Computed values

## LaZrNi2Ge2 [P-3m1]
PBEsol results
energy of formation: -0.81 eV per atom

## NbCsNa2O4 [I-42m], -2% equibiaxial strain in (001)
PBEsol results
energy relative to the unstrained cell: 4.250 meV/atom
mean in-plane stress, positive in tension: -1.813 GPa

## SnRhNb [F-43m], uniaxially strained by +0.75% along [111]
r²SCANh results
calculated band gap: 1.35 eV

## Mo6Ta [R-3m]
HSE06 results
lowest optical phonon at the zone centre (negative if imaginary): 164.3 cm⁻¹

## Sr2Ba2P2O [I4/mmm]
AM05 results
hole mass (harmonic mean over directions): 0.279 m_e

## RuCo2Ni2 [R-3m], +1.6% biaxial strain in the (0001) plane
PBEsol results
volume: 11.4 Å³ per atom

## YPd2Sn [Fm-3m], at 5 GPa
HSE06 results
remark: without LO-TO splitting
top optical phonon: 183 cm⁻¹

## MgCa2Te3 [P-3m1]
PBEsol results
long-wavelength refractive index (mean over directions): 2.724
birefringence (extraordinary less ordinary index): 0.007

## SnCu4 [I4/m], -1.6% equibiaxial strain in (001)
mBEEF results
volume: 13.2 Å³ per atom

## half-Heusler NbFeBi [F-43m]
PET-OMat-S+D3(BJ) (machine-learned potential) results
energy of formation: 0.04 eV per atom

## FeMnNb4Ta4 [Cmmm], +2.4% strain along [010], no Poisson relaxation
r2SCAN results
remark: without LO-TO splitting
top optical phonon: 254 cm⁻¹

## Ni2IrGe4 [R-3m]
r²SCAN+rVV10 results
density of states within about 0.2 eV of the Fermi level: 0.319 states/eV per atom